gas-phase reaction Al(C2H5)F2 → Al(CH2)F2 + CH3 by r²SCAN-D4//PBE0-D3(BJ) (remark: not checked against measurements) → ΔH$_{rxn}$ at 298 K 315.2 kJ mol⁻¹